rigid-ion Morse (force field) run on monoclinic ordered Ge0.25Si0.75O2 (P2/m, No. 10), -2% biaxial strain in the (010) plane finished: energy relative to the unstrained cell = 10.00 meV/atom, mean in-plane stress, positive in tension = -9.726 GPa
PBE run on monoclinic Hf2Si2SO7 (Cm, No. 8), +1.8% shear strain between [100] and [010] finished: energy relative to the unstrained cell = 0.612 meV/atom, shear stress = 0.864 GPa